First-principles data

solid Mn(C5H5)(C3F4)(CO)2 (C3F4 has SMILES FC(F)=C=C(F)F), molecular solid, space group: P-1, formula units per primitive cell: 2 / rev-vdW-DF2 (remark: this method missed its lab check on differences between like compounds; this functional's sublimation energies depend on the pseudopotentials) / static sublimation energy (no vibrations) 96.0 kJ/mol / sublimation enthalpy at 298 K 90.6 kJ/mol / energy to separate the crystal into unrelaxed molecules 99.9 kJ/mol / energy change of a free molecule on relaxing from its shape in the crystal -3.9 kJ/mol
planar-constrained hexagonal h-GaN with 16.7% of the cations replaced by Zn and 16.7% by Hf, film constrained in plane to the (0001) net of the wurtzite phase, equibiaxial strain +2%, alloy modeled by one Ga$_{32}$Zn$_{8}$Hf$_{8}$N$_{48}$ SQS / LDA (remark: not checked against measurements) / energy relative to the wurtzite film 280.0 meV per formula unit
tetragonal Ta$_{4}$N$_{3}$ in I4/mmm, iridium-for-nitrogen substitution, B1-derived structure with ordered vacancies, energetically preferred inequivalent site / r2SCAN (remark: not checked against measurements; the ideal crystal is unstable in this method) / solution energy (against bulk Ir and N2) 7.19 eV
gas-phase reaction ScCl$_{3}$ + CH$_{3}$SH → Sc(CH$_{3}$S)Cl$_{2}$ + HCl / collision-limit rate theory on PBE0-D3(BJ)//ωB97X-D3(BJ) (remark: the same calculation in ωB97M-V missed its lab check on rates; no saddle was found, and the real rate may be far lower) / log10 of an upper bound on the rate constant in cm³ molecule⁻¹ s⁻¹ (100 °C, high-pressure limit) -19.3 / log10 of an upper bound on the rate constant in cm³ molecule⁻¹ s⁻¹ (200 °C, high-pressure limit) -17.3 / log10 of an upper bound on the rate constant in cm³ molecule⁻¹ s⁻¹ (300 °C, high-pressure limit) -15.9 / log10 of an upper bound on the rate constant in cm³ molecule⁻¹ s⁻¹ (400 °C, high-pressure limit) -15.0
(2×1)-reconstructed Si(100) surface with each dimer atom capped by a single H, etch step H2O2(g) → H2O (near the surface, with no covalent bond to it) + O (on the site's neighbour Si and a further Si), with the surface's Si-Si parted (the first reaction of H2O2 near the Si-Si back bond of (*Si)2(*SiH)SiH; biaxially strained by -2%), 1.14 nm² supercell / RPBE//r²SCAN+rVV10 (remark: r2SCAN+rVV10 missed its lab check on barriers; a structure isn't fully relaxed; another bond may react more easily) / reverse barrier 2.95 eV
4H-SiC in P6$_{3}$mc, aluminum–chlorine complex ($\mathrm{Al_{Si}}$–$\mathrm{Cl_{C}}$), 4H polytype, charge +1, spin 1/2, on the hexagonal site of C and the hexagonal site of Si, about Cs symmetry, nucleus: Al with 3 C at 1.91 Å and 1 Cl at 2.30 Å, part of the defect, 3.88 Å from the atom with the most spin / DD-PBE0 on HSE06 geometries (remark: the isotropic part lacks core polarization) / isotropic ²⁷Al hyperfine coupling a 0.90 MHz / axial ²⁷Al hyperfine coupling b (A∥ = a + 2b) 0.11 MHz
gas-phase ligand exchange SnCl2 + Al(N(CH3)2)3 → Sn(N(CH3)2)Cl + Al(N(CH3)2)2Cl / PW6B95-D3(BJ)//ωB97X-D3(BJ) (remark: not checked against measurements) / reaction enthalpy at 298 K -6.6 kJ/mol
bare monoclinic-phase HfO$_{2}$ (001) substrate, Si atom (in C3H9Si; bonded to 3 C, and to O of the surface) of reacted SiHMe3 (split into C3H9Si (on Hf and O) and H (on Hf)), adsorbate coverage of 0.95 per nm² / r²SCAN ΔSCF on r²SCAN+rVV10 geometries (remark: not checked against measurements; the surface is metastable, as it has a lower form; other products may be lower) / core-level Si 2p3/2 binding-energy shift (relative to Si bonded to H and 3 C in gaseous SiHMe3) 0.59 eV / initial-state part of the Si 2p3/2 shift (relative to Si bonded to H and 3 C in gaseous SiHMe3) 1.68 eV / final-state (screening) part of the Si 2p3/2 shift (relative to Si bonded to H and 3 C in gaseous SiHMe3) -1.09 eV
α-cristobalite SiO2(101) with 4.9 single silanols per nm², band of the Si-O stretch of OH bonded to Hf and Si (one mode per cell) at the reacting site after the step Hf-O-H* + HfCl4 → Hf-O-HfCl3* + HCl (earlier: HfCl4 binds at O-H and loses Cl as HCl, then H2O replaces the grafted group's Cl with OH, releasing HCl (three times)), 1.6 nm² cell / PBEsol (remark: such values missed their lab check in r2SCAN+rVV10; the product may have lower forms; less sure, as it couples to atoms that were held) / harmonic wavenumber 803 cm-1
P/InAs(110) (single adatom, bare surface) / HSE06+D3(BJ)//r²SCAN+rVV10 (remark: not checked against measurements; the adatom is metastable, as it's lower once it enters or rearranges the surface) / adsorption energy from the free atom (negative if bound) -2.258 eV
all-amorphous ZrO$_{2}$-on-Al$_{2}$O$_{3}$ stack, O atom (bonded to 2 Zr at 1.94 to 1.96 Å with an angle of 164°; 2.5 Å from the defect's centre; 3.3 Å into the amorphous ZrO2 from the interface) at an O vacancy (charge +1; spin moment 1 μB; 5.7 Å into the amorphous ZrO2 from the interface) in a stack / HSE06 ΔSCF (remark: atoms' shifts narrowly missed their lab check; one small model of the interface; the mean of any spin-split line) / core-level O 1s binding-energy shift (relative to the mean line inside the amorphous ZrO2 without the defect) 0.02 eV
one adsorbed molybdenum atom at a step with a triangular microfacet (B type) on the (0001) surface of magnesium / transition-state theory on RPBE with r²SCAN+rVV10's prefactor (remark: the same calculation in r2SCAN+rVV10 missed its lab check on barriers; the adatom is metastable, as it's lower once it enters or rearranges the surface; functionals disagree on its spin) / rate per path of descending the step by a hop (25 °C) 100000 s⁻¹ / rate per path of descending the step by a hop (100 °C) 2.9e+06 s⁻¹ / rate per path of descending the step by a hop (250 °C) 1.3e+08 s⁻¹ / rate per path of descending the step by a hop (400 °C) 1.1e+09 s⁻¹
HI* → H* + I* on CoAl(110) (Al/Co-terminated) with 3.3 I/nm² preadsorbed, 0.91 nm² surface supercell / harmonic transition-state theory on optB88-vdW//rev-vdW-DF2 (remark: the same calculation in rev-vdW-DF2 missed its lab check on clean surfaces' barriers; the saddle is mainly another motion than the bond's breaking) / log10 of the forward rate constant in s⁻¹ (200 °C) 12.2 / log10 of the forward rate constant in s⁻¹ (300 °C) 12.3 / log10 of the forward rate constant in s⁻¹ (400 °C) 12.3 / log10 of the backward rate constant in s⁻¹ (300 °C, per site at unit coverages) -8.3
surface-hydroxylated (0001) α-Al$_{2}$O$_{3}$ (areal density of bridging OH = 15.3 nm⁻²), C atom (in C4H13N2Si; bonded to 3 H and N; one of 4 alike) of the adsorbed product of the step O-H* + SiH(NMe2)3 → O-SiH(NMe2)2* + HNMe2, adsorbate coverage of 0.73 per nm² / HSE06 ΔSCF on r²SCAN+rVV10 geometries (remark: not checked against measurements; the product may have lower forms) / core-level C 1s binding-energy shift (relative to C bonded to 3 H and N in gaseous SiH(NMe2)3) -0.89 eV
short-circuited TaN(111)/Al$_{0.67}$Sc$_{0.33}$N(0001)/TaN(111) capacitor with a wurtzite film and Ta-terminated electrodes, 8 cation planes thick, ordered alloy with zigzag chains of the rarer cation, rock-salt TaN strained to fit the film, abrupt single-domain model, polarized from bottom to top, with one N vacancy in the outermost layer at the top interface, one per 55 Å², neutral cell / r²SCAN+rVV10 (remark: not checked against measurements; the electrode is strained by up to 5.4%; an electrode reconstructed) / vacancy formation energy (relative to N2 at 0 K, uncorrected) 3.69 eV / number of electrons that the defect gives the bottom electrode's own atoms (Bader) 0.02 / number of electrons that the defect gives the top electrode's own atoms (Bader) 0.17
PtSSe-on-ZrS$_{2}$ bilayer, AbC AbC stacked, with the PtSSe layer ordered S-Pt-Se upward, sites labeled bottom to top, uppercase for anions and lowercase for cations, strained to the same lattice parameter / rev-vdW-DF2 (remark: not checked against measurements) / valence band maximum relative to the vacuum above -5.536 eV / conduction band minimum relative to the vacuum above -4.930 eV
amorphous InGaZnO$_{4}$ with one added Ni atom, q = +3 e, Fermi level in mid-gap, arithmetic mean over the global-minimum sites of the cells / PBEsol on r²SCAN geometries (remark: not checked against measurements; a learned potential made the glass) / solution energy (against bulk Ni) -0.91 eV / solution energy (against a free Ni atom) -6.37 eV
clean Ge(001)-2×1, reaction PH2C(CH3)3(g) → PHC(CH3)3* + H* (dissociative adsorption) at the two atoms of one dimer (bare Ge and bare Ge), 2.56 nm² cell / transition-state theory on rev-vdW-DF2//r²SCAN+rVV10 (remark: r2SCAN+rVV10 missed its lab check on barriers) / log10 of the rate constant of crossing the barrier in s⁻¹ (from the adsorbed state, 300 °C) 5.9 / log10 of the rate constant of crossing the barrier in s⁻¹ (from the adsorbed state, 400 °C) 7.0 / log10 of the rate constant of crossing the barrier in s⁻¹ (from the adsorbed state, 500 °C) 7.7
hydroxylated wz-ZnO(0001) (5.6 μ-OH nm⁻²), surface Zn atom (bonded to 3 O, and to N of the adsorbate; 1.1 Å below the adsorbate-free surface's top heavy atom) beside the adsorbed product of the step O-H* + Sn(iPr)(NMe2)3 → O-Sn(iPr)(NMe2)2* + HNMe2, adsorbate coverage of 0.92 per nm² / r²SCAN+rVV10 (remark: the slab has an unscreened polarization field; the product may have lower forms) / shortest bond length Zn-O 1.98 Å / longest bond length Zn-O 2.07 Å / bond length Zn-N (to the adsorbate) 2.13 Å
one adsorbed copper atom at a step with a triangular microfacet (B type) on the (0001) surface of osmium / r²SCAN+rVV10 (remark: this method missed its lab check on barriers) / hopping barrier on the upper terrace 0.170 eV / hopping barrier along the step's foot 0.504 eV / barrier for descending the step by a hop, from its upper edge 0.475 eV / Ehrlich-Schwoebel barrier by a hop (descent saddle less terrace saddle) 0.345 eV
(10-14) surface of CoCl$_{2}$ with one extra CoCl$_{2}$ unit, reaction Co(Me2amd)* + Cl* → CoCl(Me2amd)(g) (Me2amd = N,N'-dimethylacetamidinate) at the added Co atom (originally bonded to 4 Cl), surface unit cell of 1.49 nm² / RPBE//r²SCAN+rVV10 (remark: not checked against measurements; another spin state is close in energy; its electronic state is in doubt) / desorption energy of the etch product 0.30 eV
HfO$_{2}$ on (001) silicon, O atom (bonded to 3 Hf at 2.00 to 2.12 Å; 2.6 Å from the defect's centre; 3.8 Å into the amorphous HfO2 from the interface) at an O vacancy (charge 0; 3.2 Å into the amorphous HfO2 from the interface) in a stack / r²SCAN ΔSCF on HSE06 geometries (remark: atoms' shifts narrowly missed their lab check; one small model of the interface) / core-level O 1s binding-energy shift (relative to the mean line inside the amorphous HfO2 without the defect) 0.35 eV
SiOCN (amorphous, 11 at% H, model formula Si$_{40}$O$_{40}$N$_{18}$C$_{10}$H$_{14}$), reaction Si-O + H2S → Si-SH + H-O of one molecule with one Si-O bond, at one 1.68 Å bond picked for a low product, with the attacked Si bonded to 2 O, 1 N and 1 C, and the leaving O to 2 Si at an angle of 153° to the bond / r²SCAN on r²SCAN+rVV10 geometries (remark: barely checked against measurements; the glass is a bond-switching model; probably about 0.2 eV too low, to judge by coupled cluster on molecules) / transition-state energy (relative to the free gas and the empty glass) 1.77 eV / activation barrier (from the molecule's lowest state beside the bond) 2.08 eV
cubic ScN in Fm-3m, [100] tensile deformation with full transverse and shear relaxation / PBEsol (remark: not checked against measurements; in r2SCAN an instability sets in before the peak) / engineering tensile strain at the peak stress 20 %
pristine TiN(100), surface Ti atom (bonded to 5 N, and to N of the adsorbate; 0.1 Å above the adsorbate-free surface's top heavy atom; one of 4 alike) beside the adsorbed product of the step Hf(NMe2)3* → Hf(NMe2)2* + NMe2* (earlier: Hf(NMe2)4 dissociates at its bond to NMe2), adsorbate coverage of 0.86 per nm² / RPBE ΔSCF on r²SCAN+rVV10 geometries (remark: its lab check passed, but had no case like this; the program warned about the relaxation's electronic state; its calibration, in a metal, may not carry over; the product may have lower forms) / core-level Ti 2p3/2 binding energy (from the Fermi level, calibrated to one measured line) 454.84 eV
bare θ-TaN(0001), ending in Ta, O atom (in C3H7O; bonded to C, and to 3 Ta of the surface) of reacted iPrOH (split into C3H7O (on Ta) and H (on Ta)), coverage 1.12 per nm² / RPBE ΔSCF on r²SCAN+rVV10 geometries (remark: its lab check passed, but had no case like this; the surface is metastable, as it has a lower form; other products may be lower) / core-level O 1s binding energy (from the Fermi level, calibrated to one measured line) 532.52 eV
monoclinic BiSbTe$_{3}$ in P2/m, iodine-for-tellurium substitution, ordered alloy, 2n site with mixed 1 Sb / 2 Bi coordination, mean neighbour distance 3.04 Å / HSE06 (remark: a further charge may be stable; this method missed its lab check) / highest stable charge 1 e / lowest stable charge 0.00 e
the reaction SiH3N(CH3)2* → N(CH3)2* + SiH3* on Ni/Si-terminated NiSi(111) precovered with 2.6 PF3 per nm², 1.16 nm² cell / optB88-vdW//rev-vdW-DF2 (remark: the same calculation in rev-vdW-DF2 missed its lab check on clean surfaces' barriers; the layer rearranges into a higher form than its reference, and a lower one may exist; an adsorbed state may be short-lived; the saddle has no imaginary mode on a rigid slab) / activation barrier from the adsorbed reactant 0.19 eV
amorphous In-Ga-O with In:Ga = 2:1, O atom (bonded to 3 In and 1 Ga at 1.89 to 2.49 Å), quenched sample no. 7, free of defects / HSE06 on r²SCAN geometries (remark: such values missed their lab check; a learned potential made the glass) / quadrupole coupling C_Q of ¹⁷O -4.27 MHz
argutite (GeO$_{2}$), osmium-for-germanium substitution, charge +1, spin 3/2, about D2h symmetry, nucleus: Ge with 6 O at 1.85 to 1.90 Å, 3.47 Å from the atom with the most spin, mean of 4 alike / PBEsol on HSE06 geometries (remark: the ground state is unsure; not a gapped ground state in this method; the isotropic part lacks core polarization) / isotropic ⁷³Ge hyperfine coupling a -1.59 MHz / axial ⁷³Ge hyperfine coupling b (A∥ = a + 2b) -0.14 MHz
rhombohedral AlF$_{3}$, arsenic-for-fluorine substitution, chemical potentials referenced to the elemental phases / HSE06 (remark: not checked against measurements) / formation energy with Fermi level at valence band top (charge +2) 0.04 eV
ZrB2 in P6/mmm, AlB2-type structure, in tension along [0001], other stresses relaxed / r2SCAN / strain energy (at 15% tensile strain) 223.9 meV/atom / strain energy (at 17.5% tensile strain) 291.1 meV/atom / strain energy (at 20% tensile strain) 363.3 meV/atom / strain energy (at 22.5% tensile strain) 439.7 meV/atom / strain energy (at 25% tensile strain) 519.2 meV/atom / strain energy (at 27.5% tensile strain) 600.6 meV/atom